First-principles data

## Cs4Mn3SnBr12 (Im-3m)
r²SCAN+U+rVV10 results
volume per atom: 33 A^3/atom

## trigonal PuCdTlBr$_6$ (P$\bar{3}$1c, #163)
r²SCAN+U results
volume per atom: 37 A^3/atom

## La3Fe2B2N3 (I4/mmm)
r²SCAN results
volume per atom: 14 A^3/atom

## tetragonal NpRbCs$_2$F$_8$ (I$\bar{4}$m2, #119)
r²SCAN+U results
volume per atom: 21 A^3/atom

## rhombohedral IrLaP$_2$ (R$\bar{3}$m, #166)
r²SCAN results
volume per atom: 19 A^3/atom

## monoclinic AgBa$_6$Se$_2$I$_3$ (C2/m, #12)
r²SCAN+rVV10 results
volume per atom: 40 A^3/atom

## rhombohedral AmCsTe$_2$ (R$\bar{3}$m, #166)
r²SCAN+rVV10 results
volume per atom: 41 A^3/atom

## LaScNi2P2 (P-3m1)
r²SCAN results
volume per atom: 17 A^3/atom